Calculated properties

r2SCAN+rVV10 run on N-adsorbed NiAl(110) (θ = 4.3 N/nm², initially adsorbate-free surface), in-plane supercell area: 0.92 nm2 (remark: a rebuilt layer, which a real surface needn't reach; from a provisional projection) finished: ⟨ICOHP⟩ of N–Al bonds, added N bound to 3 Al = -6.25 eV, ICOBI-derived mean bond order of N–Al bonds formed by added N having 3 Al in the first coordination shell = 0.77